Crystal, Space group, System, Theory, Remark, Result
amorphous Sc2O3, -, "one Ne atom, at one cell's bottleneck, in a ring of 4 Sc and 4 O atoms, centred 1.92 Å from the nearest atom of the undisturbed glass, closest contact Ne to O 2.16 Å", r2SCAN+rVV10, not checked against measurements; a learned potential made the glass, "percolation barrier for permeation through the glass, measured from the free gas 2.12 eV; diffusion activation energy ED (maximum along the most favourable pathway through the glass, measured from the most stable site) 1.38 eV; zero-point energy (ZPE) correction to the energy barrier for permeation 0.05 eV"
4H-SiC, P63mc, "Al on Si's site next to Mg on Si's site, 4H polytype, charge -1, spin 1, on the hexagonal site of Si and the quasi-cubic site of Si, about Cs symmetry, nucleus: Al with 4 C at 1.96 to 1.99 Å, part of the defect, 1.96 Å from the atom with the most spin", HSE06, -, ²⁷Al CQ 4.58 MHz; EFG asymmetry (Vxx − Vyy)/Vzz 0.12; spin density integrated over the atom's Voronoi cell 0.011 electrons; s-projected spin magnetization within the atom's PAW sphere -0.003 electrons; p-projected spin magnetization within the atom's PAW sphere 0.002 electrons; Nd↑ − Nd↓ in the atom's PAW sphere 0.008 electrons
H-terminated Si(110) (one H per surface Si atom), -, "etch step Cl2(g) → Cl (on a further Si) + Cl (on the site's own Si and its neighbour Si), with the surface's Si-Si and Si-Si parted (the first reaction of Cl2 near the Si-Si back bond of (*Si)(*SiH)2SiCl), 1.25 nm² surface cell", r2SCAN+rVV10, so low a frequency is only rough, lower bound on the magnitude of the TS imaginary frequency 111 1/cm
α-cristobalite SiO2(101) with 4.9 single silanols per nm², -, "band of the antisymmetric Si-C stretch of CH3 bonded to Si (mixed with the rock of CH3 bonded to Si; one mode per cell) at the reacting site before the step O-SiMe3* + InMe3 → O-InMe2* + SiMe4 (earlier: SiMe3(NMe2) binds at O-H and loses NMe2 as HNMe2), 1.6 nm² cell", PBEsol, "not checked against measurements; less sure, as it couples to atoms that were held", IR intensity per cell with the field normal to the surface 0.3 km/mol
gas-phase dissociative electron attachment e⁻ + SbCl2(NHtBu) → SbCl2 + NHtBu⁻, -, -, ωB97M-V//ωB97X-D3(BJ), not checked against measurements, reaction threshold energy from thermochemistry at 0 K 1.96 eV
"SiH3Cl(ads) → SiH3(ads) + Cl(ads) on Mo3Si(110) (Si termination, I precoverage 5.9 nm⁻²)", -, surface cell area 1.35 nm², optB88-vdW//rev-vdW-DF2, the same calculation in rev-vdW-DF2 missed its lab check on clean surfaces' barriers, "activation energy (Ea) relative to the adsorbed reactant state 1.49 eV; transition-state level on the energy profile, with the gas-phase reactant as zero 1.19 eV"
reaction SiH3SiH2* → SiH3* + SiH2* on Ni-terminated δ-Ni2Si(100) (axes b < a < c) precovered with 13.4 Si per nm², -, surface cell area 1.05 nm², harmonic transition-state theory on optB88-vdW//rev-vdW-DF2, the same calculation in rev-vdW-DF2 missed its lab check on clean surfaces' barriers; the surface itself rearranges, base-10 logarithm of the forward reaction rate constant in s⁻¹ at 200 °C -3.6; base-10 logarithm of the forward reaction rate constant in s⁻¹ at 300 °C -0.8; base-10 logarithm of the forward reaction rate constant in s⁻¹ at 400 °C 1.2; base-10 logarithm of the per-site reverse rate constant in s⁻¹ at 300 °C and unit coverages -2.9
"V_Si near the interface of SiO2 on the 4H polytype of SiC, (1-100) face", -, "0.2 Å from interface 2 inside the 4H-SiC, coordinated by 3 C and 1 O", HSE06, one site in one model, integrated spin density in charge state -4 0.00 μB; shortest C-C distance across the vacancy in charge state -4 3.28 Å
amorphous indium-zinc oxide (5:1 In:Zn), -, "O atom (of a hydroxyl; neighbours In at 2.15 Å (which has 5 O), In at 2.23 Å (5 O), In at 2.44 Å (6 O); H at 0.983 Å; 0.98 Å from the defect) at interstitial H (charge +1; as a hydroxyl; nearest metals In at 2.6 Å, In at 2.8 Å, In at 2.9 Å, In at 2.9 Å and In at 3.1 Å)", HSE06 on r2SCAN geometries, such values missed their lab check; a learned potential made the glass, C_Q(¹⁷O) -5.93 MHz; electric-field-gradient (EFG) asymmetry η 0.51
gas-phase reaction Hf(MeCp)2(CH3)2 + cyclo[NHSiH2NHSiH2] → Hf(NHSiH2NHSiH2(cyclo[C(CH3)CHCHCHCH]))(MeCp)(CH3)2, -, second reactant: a molecular model of a silazane ring of two Si; surface modeled: silicon nitride, ωB97X-D3(BJ), a structure keeps a stray imaginary mode, "separation between the Si and N atoms of the second reactant's reacting bond 1.73 Å; Si–N Mayer bond order in the second reactant (reacting bond) 1.05; Si Hirshfeld charge (reaction site, second reactant) 0.42 e"
"In-Ga-Zn oxide (amorphous, 5:1:3 metal atomic ratio)", -, "O atom (bonded to 2 In and 1 Ga; 2.68 Å from the defect) at interstitial H (charge -1; as a hydroxyl; nearest metals In at 2.5 Å, In at 2.6 Å, In at 2.6 Å, Ga at 2.7 Å and Zn at 3.0 Å)", HSE06 on r2SCAN geometries, "such values missed their lab check; a learned potential made the glass; it may ionize in a larger cell; metals trap two of the electrons, and in HSE06 such forms are almost never as stable as charge +1", C_Q(¹⁷O) 5.11 MHz
product complex of the gas-phase silylation Rh(Me-amd)(CO)2 + Si2H6 → Rh(SiH3)(CO)2 + SiH3N(C(CH3)(NCH3))(CH3), -, "singlet; Me-amd: N,N'-dimethylacetamidinate", ωB97X-D3(BJ), -, Rh–N distance (bond broken in the reaction) 2.11 Å; Mayer bond order of the Rh–N bond broken in the reaction 0.33; Si···Si separation for the bond broken by the reaction 3.66 Å; Mayer bond order of the Si-Si bond cleaved in the reaction 0.00; r_Rh–Si (bond formed during the reaction) 2.39 Å; MBO(Rh–Si) for the bond formed during the reaction 0.81
hydroxylated hexagonal La2O3(0001) (10.0 OH/nm²), -, "surface O atom (bonded to 3 La, and to Si of the adsorbate; 0.1 Å below the adsorbate-free surface's top heavy atom) beside reacted SiH2I2 (split into H2ISi (on O) and I (on La)), adsorbate coverage of 0.83 per nm²", r2SCAN ΔSCF on r2SCAN+rVV10 geometries, "its lab check passed, but had no case like this; one of several forms of this termination; the surface is metastable, as it has a lower form; the substrate's O line converged slowly; other products may be lower; a little less sure, as it converged slowly", EB(O 1s) − EB(substrate O 1s) 1.84 eV; O 1s final-state shift vs. the substrate line 0.91 eV
the gas-phase dissociative electron attachment e⁻ + Mg(OiPr)2 → Mg(OiPr)⁻ + OiPr, -, -, r2SCAN-D4//ωB97X-D3(BJ), not checked against measurements, reaction threshold energy from thermochemistry at 0 K 2.70 eV
ceria (CeO2), -, Fe interstitial (Fe(i)), DD-RSH-CAM, a lower state may be missing; less sure for a partly filled d or f shell; r2SCAN misplaces the host's 4f levels; a charge may not be stable; this method missed its lab check, transition level (5+/4+) above Ev 0.73 eV; transition level (5+/4+) below Ec 4.40 eV; transition level (4+/3+) above Ev 0.91 eV; transition level (4+/3+) below Ec 4.23 eV
(201) surface of centrosymmetric antipolar orthorhombic HfO2 (Pbca), -, "long axis along a, Δμ_H2O = -1.0 eV relative to an isolated molecule's energy at 0 K, lowest-energy termination", r2SCAN+rVV10, this method missed its lab check, surface energy 1.25 J m-2
reaction Ru(cymene)(tmm)(g) + 14 HCHO(g) → Ru(s) + 7 C2H2(g) + 14 CO(g) + 17 H2(g), -, "cymene: p-cymene, tmm: trimethylenemethane", RPBE//rev-vdW-DF2, "this method missed its lab check, putting depositions too far uphill", "ZPE-uncorrected reaction energy (electronic energies only) 20.26 eV; ΔG_rxn (200 °C, each gas at 1 bar) 1.56 eV; ΔG_rxn (300 °C, each gas at 1 bar) -1.57 eV; ΔG_rxn (400 °C, each gas at 1 bar) -4.75 eV"
single WSe2 sheet on a polar monolayer In2S3 substrate of the α-In2Se3 structure type, -, "change from polarization away from WSe2 to polarization toward it, 2×2 on √3×√3R30°, polar layer strained", rev-vdW-DF2, "not checked against measurements; rough, as the gap is nearly or fully closed; sensitive to the choice of valence shells", energy change per unit area 1.33 meV Å⁻²
ScF3 bulk phase, Pm-3m, etch reaction ScF3(s) + 2 THF(g) → ScF3(THF)2(g), rev-vdW-DF2//r2SCAN+rVV10, only r2SCAN+rVV10 has a lab check's verdict, ΔE_rxn per atom removed (overall reaction) 0.99 eV
ligand exchange between [Te(C3H2O4)(OH)5]⁻ and C3H4O4 yielding [TeO(C3H3O4)2(OH)3]⁻ and H2O in aqueous solution, -, "ligand, in any protonation state: malonate", r2SCAN-D4/SMD//B3LYP-D4 with no outer waters, "not checked against measurements, and ωB97M-V/SMD's mean absolute error on binding constants is 9.3 log units", log_10 K (25 °C) -4.5
amorphous-phase In2O3, -, "O atom (bonded to 3 In; 3.78 Å from the defect) at an O vacancy holding two H (charge +2; as one H on metal and a hydroxyl; the missing O was bonded to 4 In; nearest metals In at 2.0 Å, In at 2.3 Å, In at 2.4 Å, In at 2.9 Å and In at 4.0 Å)", LAK on r2SCAN geometries, such values missed their lab check; a learned potential made the glass, C_Q(¹⁷O) 3.80 MHz
cubic BN, F-43m, "defect pair of a substitutional Be impurity at the B site and a B vacancy defect (Be(B)–Vac(B)), in the lowest-lying minimum on its diffusion path", r2SCAN, the pair may not be bound; not checked against measurements, "ΔV_rel (q = -4, EF = EV) 7.4 Å³; ΔV_rel (q = -4, EF = EC) 5.2 Å³"
gaseous ScCl2(NHMe), -, name: dichloro(methylamido)scandium, binary-encounter-Bethe (BEB) theory on G0W0 levels//ωB97X-D3(BJ), not checked against measurements, electron-impact total ionization cross section (TICS) at 10 eV 0.0332 Å²; electron-impact total ionization cross section (TICS) at 12 eV 0.435 Å²; electron-impact total ionization cross section (TICS) at 15 eV 2.72 Å²; electron-impact total ionization cross section (TICS) at 20 eV 6.59 Å²; electron-impact total ionization cross section (TICS) at 30 eV 11.6 Å²; electron-impact total ionization cross section (TICS) at 50 eV 15.5 Å²
clean NiSi(010) surface (indexed in Pnma with b as the shortest axis), -, "Ni atom (bonded to 4 C, and to Si and 2 Ni of the surface) of intact adsorbed Ni(CO)4, adsorbate coverage of 0.89 per nm²", RPBE ΔSCF on r2SCAN+rVV10 geometries, "not checked against measurements; the thin slab distorts; the surface is metastable, as it has a lower form; partly dissociated, with a bond stretched by over 18%; at best metastable, as a reacted form is lower; less sure for a transition metal in a compound", Ni 2p3/2 BE shift from Ni with 4 bonded C neighbors in Ni(CO)4 vapor (WF of the adsorbate-free surface added) -3.07 eV